Simulation summary

Q: What does r²SCAN+SOC give for the (010) face of orthorhombic Mo3GeSi5 in Imm2, No. 44 (19.3 Å film) (remark: doubtful: it includes the strain energy of another functional's geometry)?
A: The surface energy is 2.89 J/m2.

Q: What does BEEF-vdW give for the (110) face of monoclinic Nb3Ti7 in C2/m, No. 12 (13.0 Å film) (remark: doubtful: it includes the strain energy of another functional's geometry)?
A: The surface energy is 2.04 J/m2.

Q: What does vdW-DF-C09 give for the (10-10) face of hexagonal In3PtIr2Mg3 in P-62m, No. 189 (13.2 Å film) (remark: doubtful: it includes the strain energy of another functional's geometry)?
A: The surface energy is 1.53 J/m2.

Task: estimate the PBEsol result for the (100) face of tetragonal NiCrSrP2 in I-4m2, No. 119 (3.8 Å film).
Answer: surface energy 1.32 J/m2

Q: What does N12 give for the (101) face of tetragonal BiAgOSe in P4/nmm, No. 129 (11.0 Å film) (remark: doubtful: it includes the strain energy of another functional's geometry)?
A: The surface energy is 0.52 J/m2.

Task: estimate the rMS-RPBEl result for the (100) face of tetragonal AlHg2AgSe4 in I-42m, No. 121 (9.0 Å film) (remark: doubtful: it includes the strain energy of another functional's geometry).
Answer: surface energy 0.10 J/m2

Task: estimate the r²SCAN+SOC result for the (10-10) face of hexagonal Cu2AuY3Mg3 in P-62m, No. 189 (12.8 Å film) (remark: doubtful: it includes the strain energy of another functional's geometry).
Answer: surface energy 1.26 J/m2

Task: estimate the EAM (force field) result for the (0001) face of rhombohedral Cu8Ag in R-3, No. 148 (12.5 Å film).
Answer: surface energy 1.30 J/m2

Task: estimate the r²SCAN+rVV10 result for the (001) face of tetragonal MnTiSb in P4/nmm, No. 129 (18.1 Å film) (remark: doubtful: it includes the strain energy of another functional's geometry).
Answer: surface energy 0.83 J/m2

Task: estimate the LDA result for the (001) face of tetragonal CuAu2 in I4/mmm, No. 139 (17.2 Å film) (remark: doubtful: it includes the strain energy of another functional's geometry).
Answer: surface energy 1.17 J/m2

Task: estimate the SevenNet-0 (machine-learned potential) result for the (100) surface of AcHO2 in P21/m (17.3 Å film).
Answer: surface energy 0.42 J/m2

Task: estimate the LDA result for the (10-10) face of trigonal Zr6CO2 in P-31m, No. 162 (19.5 Å film) (remark: doubtful: it includes the strain energy of another functional's geometry).
Answer: surface energy 1.85 J/m2